Computed values

At the r2SCAN+U level, V2SiO5 (space group Fddd) shows a net magnetization of 0.0 μB/atom.

According to r²SCAN, TaCa2Na3O6 (space group Fddd) (T = 600 K) has a κ_lat of 2.3 W/m-K, a lattice thermal conductivity κ_pure of isotopically pure material of 2.3 W/m-K, a phonon thermal conductivity for a grain size of 100 nm of 1.9 W/m-K, a lattice heat diffusivity of 0.74 mm²/s, a C_V/V of 3.09 MJ/(m³ K) and a heat-capacity-weighted anharmonic linewidth-to-frequency ratio in percent of 5.2.

According to r²SCAN, IrYBa3O6 (space group R-3c) has a u_rms of Ba along c at 298 K of 0.080 angstrom, an rms displacement of Ba perpendicular to c at 298 K of 0.078 angstrom, a u_rms of Y along c at 298 K of 0.063 angstrom, an rms displacement of Y perpendicular to c at 298 K of 0.067 angstrom, a u_rms of Ir along c at 298 K of 0.055 angstrom and an rms displacement of Ir perpendicular to c at 298 K of 0.061 angstrom.

According to HSE06 + SOC, electrons in InP3 (space group R-3m) has a Seebeck coefficient α for a doping density of 1e+18/cm³ at 900 K of 19 μV/K, a Seebeck coefficient α for a doping density of 1e+19/cm³ at 900 K of 19 μV/K, a Seebeck coefficient α for a doping density of 1e+20/cm³ at 900 K of 11 μV/K and a Seebeck coefficient α for a doping density of 1e+21/cm³ at 900 K of -28 μV/K.